r2SCAN run on LiInPb2 (1 0 1) surface [No. 123] finished: surface formation energy = 0.4 J/m^2
r2SCAN run on orthorhombic MgSiN2 [No. 33] finished: maximum thickness-mode coupling k_t² for longitudinal bulk acoustic waves = 6.8 %, maximum longitudinal piezoelectric strain coefficient = 5.9 pC/N, maximum longitudinal piezoelectric constant e33 = 1.43 C/m2, maximum effective transverse piezoelectric coefficient e31,f = 1.28 C/m2, g33,max = 61.8 mV m/N, highest thin-film figure of merit for energy harvesting (e31,f²/ε) = 18.6 GPa
r²SCAN+rVV10 run on KMg2SbP (1 0 1) surface [No. 129] finished: surface formation energy = 0.4 J/m^2
r2SCAN run on BiSb3 [No. 160] finished: total magnetic moment per atom = 0.0 μB/atom
r2SCAN run on Zr5N4 [No. 65] finished: crystallographic density Dx = 7.05 g/cm3, energy above the convex hull of competing phases = 41 meV atom⁻¹, cohesion energy = 7.01 eV per atom, DOS at EF = 0.57 per eV per atom
r2SCAN run on NbMo2Ga [P42/mmc] finished: crystallographic density Dx = 9.36 g/cm3, energy above the convex hull of competing phases = 34 meV atom⁻¹, cohesion energy = 5.35 eV per atom, DOS at EF = 0.50 per eV per atom
r²SCAN, quasi-harmonic to first order run on VCrAl2 [No. 225] finished: mean linear thermal expansion coefficient at 300 K from r2SCAN = 11.4 10⁻⁶/K, linear thermal expansivity α averaged from 300 K to 1000 K using the r2SCAN meta-GGA = 12.5 10⁻⁶/K, average Grüneisen parameter at 300 K (r2SCAN) = 1.51, r2SCAN thermal pressure coefficient at 300 K = 3.81 MPa/K
r²SCAN+rVV10 run on ZnSe2O5 [Pbcn], (101) surface finished: surface formation energy = 0.5 J/m^2
AMSET (on r²SCAN's bands) run on Sr3Ca6Sn2GeS12 [No. 156] finished: μe in the photodiode = 108.2 cm2/V·s, mobility μp of holes in the photodiode material = 209.5 cm2/V·s
r2SCAN run on NaLuF4 [No. 125] (remark: without LO-TO splitting) finished: top zone-centre optical mode = 479 cm⁻¹
r2SCAN run on ZnHf2S4 [Fd-3m] finished: incompressibility = 98 GPa
r2SCAN run on Al3SiCN3 [No. 156] finished: incompressibility = 213 GPa
r²SCAN+U run on Ba2Cu3O5 [No. 65] finished: shear modulus μ = 50 GPa, Young's modulus E = 129 GPa
r2SCAN run on antiperovskite Ca3SnO finished: ΔEf = -1.8 eV per atom
Boltzmann equation in the hybrid HSE06 run on TlCuCd2Sb2Se4S2 [No. 82], temperature: 300 finished: average κL at 300 K (HSE06, BTE) = 0.24 W/m·K, HSE06 Boltzmann-transport lattice thermal conductivity κl along the poorest-conducting direction at 300 K = 0.22 W/m·K, max-to-min anisotropy ratio of the phonon thermal conductivity at 300 K from HSE06 BTE calculations = 1.25, HSE06 average phonon linewidth-to-frequency ratio at 300 K = 7.3 %, HSE06 coherence fraction κC/(κP + κC) at 300 K = 58 %
r2SCAN run on zinc-blende HgTe finished: ΔEf = -0.2 eV per atom [experiment: formation enthalpy -33.89 kJ/mol]
a learned potential, at 300 K with vibrations, on a structure that the potential relaxed and DFT didn't run on CsCaF3 [No. 221] finished: mean atomic volume at T = 300 K from a machine-learned force field with lattice vibrations = 18.50 Å^3/atom
r²SCAN+rVV10 run on zinc-blende HgO finished: ΔEf = -0.3 eV per atom [experiment: HgO (red, Pnma): formation enthalpy -90.71 kJ/mol (298 K)]
r2SCAN run on LiCu [No. 191] finished: crystallographic density Dx = 3.75 g/cm3, cohesion energy = 2.65 eV per atom, DOS at EF = 0.298 per eV per atom
PBEsol run on AcHg2 [No. 74] finished: total magnetic moment per atom = 0.0 μB/atom
r2SCAN run on Si4C4O [P-3m1] finished: V/N = 10 Å^3/atom
r2SCAN run on Si3O6I [No. 12] finished: total magnetic moment per atom = 0.0 μB/atom
HSE06 run on CuBe2BS4 [Pmn21], temperature: 300 finished: HSE06 lattice thermal conductivity κ_lat in the c direction at 300 K from the phonon Boltzmann equation = 19.44 W/m·K
r2SCAN run on PtBe2Al [No. 225] finished: ΔEf = -0.5 eV per atom
r2SCAN run on YGaAl [No. 187] finished: ΔEf = -0.7 eV per atom
r2SCAN run on Fe7O8 [No. 160] (remark: the magnetic order is undecided) finished: largest local moment = 3.74 μB, volume magnetization μ0M = 0.00 T, abs(P(EF)) = 0.00 %, energy by which FM order is favored over the best competing order = -3 meV per magnetic atom
r²SCANh run on Au4SiO8 [No. 88] finished: computed bandgap = 1.3 eV
phonons at Γ and the response to a field (r²SCAN+rVV10) run on GeSiBr [No. 164], temperature: 300, bands: hse06, carriers: electrons, doping: 19 finished: static dielectric constant used in AMSET = 8.0, polar phonon effective energy ħω_eff = 15 meV
r²SCAN, from the Fermi surface run on Ti6Sb2O [No. 164] finished: mean intraband plasma frequency = 2.74 eV
r2SCAN run on KVCl6 [No. 15] finished: mean refractive index change per unit pressure = 171.82 10⁻³ per GPa, maximum stress-optic constant C = 192 per TPa, maximum M2 (longitudinal acoustic mode) = 1155.29 10⁻¹⁵ s³/kg, Brillouin figure (n⁷p²/ρv)_max = 9382 10⁻⁹ m² s/kg
HSE06 run on PtBe4Zn [No. 216] finished: computed bandgap = 0.0 eV
r2SCAN run on TiTaNbO4N2 [No. 2] finished: ΔEf = -2.5 eV per atom